crystal & symmetry & system & method & result \\
\hline
tetragonal TlGa$_{2}$AlAs$_{4}$ & #82 & - & DFT-r2SCAN & bulk modulus B 66 GPa \\
Rb3NbO4 & Pnma & (011) surface & DFT-r2SCAN & surface energy γ 0.31 J m⁻² \\
Zn2Mn2GaRhO8 & P43212 & - & DFT-r2SCAN & magnetic moment 0.00 Bohr magnetons per atom \\
orthorhombic ordered PbSe$_{0.5}$S$_{0.5}$ & #38 & - & r2SCAN+rVV10 & V/N 27.1 Å³ per atom \\